crystal	space group	case	method	remark	result
TiNbCo₃Al₃	Pmm2, no. 25	-	PBEsol	-	DOS within ~0.2 eV of EF 0.801 states/eV per atom; electron spin polarization in an energy window around EF -13.95 %; largest on-site spin moment 0.390 Bohr magnetons
CeNiAl₂	Cmcm, no. 63	-	r²SCAN	-	DOS within ~0.2 eV of EF 1.618 states/eV per atom; electron spin polarization in an energy window around EF 69.35 %; largest on-site spin moment 0.759 Bohr magnetons
Ni₂AgCu₅	C2/m, no. 12	ε_biax = -1% in the (010) plane	PBEsol	doubtful: the average over energy may be far from the value at the Fermi level itself, and can even change the other way	DOS within ~0.2 eV of EF 0.549 states/eV per atom
GeSi₇C₂	Imm2, no. 44	P = 1.5 GPa	HSE12s	-	DOS within ~0.2 eV of EF 0.045 states/eV per atom